Computed values

According to HSE06 hybrid DFT, a (001)-oriented Ag2In surface [#63] (12.0 Å thin film) has a work function of 4.24 eV.

According to PET-OMat-S (machine-learned potential), Y7Ni2TeSe [#44] has a volume of 25.5 Å³/atom.

According to DFT (PBEsol), a (010)-oriented CdHg2Zn2Te5 surface [#160] (8.9 Å thin film) has an ionization energy of 5.11 eV.

At the DFT (PBEsol) level, a neutral vacancy on the In sublattice (site 6 of 6) in In2AsSb [#6] (pure-element reservoirs, 24-atom supercell) shows a defect formation energy of 2.64 eV.